Calculated properties

compound, case, theory, remark, shortest distance from the molecule's H to the surface's Ti [Å], net Bader charge of the adsorbed molecule [e]
bare TiN(100), "hexamethyldisilazane adsorbed, 1.16 nm² cell", r²SCAN+rVV10, -, 2.36, -0.10
clean (100) surface of TiC, "H2 adsorbed, surface cell area 1.21 nm²", r²SCAN+rVV10, -, 2.24, -0.02
a-TiO2 (4.1 OH/nm²) bearing O-MoCl4* from O-H* + MoCl5 → O-MoCl4* + HCl, "H2 adsorbed, surface cell area 1.46 nm²", r²SCAN+rVV10, one patch of a glass that a learned potential made, 2.66, 0.01